Calculated properties

Formula	Space group	Case	Method	Result
CuH₂(100)	P4₂/mnm, no. 136	12.5 Å thick film	LDA	distance between the film's outermost nuclei 12.37 Å; shortest distance between two atoms 1.621 Å
PdLi₂H₄(101)	I4/mmm, no. 139	3.7 Å thick film	PBE	distance between the film's outermost nuclei 1.800 Å; shortest distance between two atoms 1.650 Å
Li2HCl	R-3m	(10-10) surface, 3.8 Å film	PBEsol	distance between the film's outermost nuclei 3.535 Å; shortest distance between two atoms 1.876 Å
t-tellurium(0001)	-	8.0 Å thick film	PBEsol	distance between the film's outermost nuclei 5.592 Å
PtK₂H₄(100)	I4/mmm, no. 139	11.4 Å thick film	PBEsol	distance between the film's outermost nuclei 10.60 Å; shortest distance between two atoms 1.638 Å
ZrHfH₄(010)	C2/m, no. 12	7.0 Å thick film	PBE	distance between the film's outermost nuclei 5.419 Å; shortest distance between two atoms 1.925 Å
delta-titanium(II) hydride(111)	Fm3̄m, no. 225	12.8 Å thick film	PBE	distance between the film's outermost nuclei 11.97 Å; shortest distance between two atoms 1.893 Å
CaSrH₄(100)	Pmn2₁, no. 31	7.5 Å thick film	PBE	distance between the film's outermost nuclei 6.257 Å; shortest distance between two atoms 2.166 Å